DFT results

HfSe₂, nanosheet; HSE; calculated direct gap Eg,dir 2.238 eV
Al₂GaAs₃ [I4̄m2, No. 119], -1% strain applied along the [001] axis; GGA-PBEsol; wavenumber of the lowest-lying optical phonon at the Brillouin zone centre (negative if imaginary) 78.25 cm⁻¹
In₆AgNi₅ [Pmmm, No. 47], sheared by +3% between the [100] and [010] axes; CHGNet 0.3.0 (machine-learned potential); E_strain 1.062 meV atom⁻¹; τ_shear 0.627 GPa
Zn₂NiSc [Fm3̄m, No. 225]; MACE-MPA-0 (machine-learned potential) (remark: without LO-TO splitting); ω_max(Γ) 228 cm⁻¹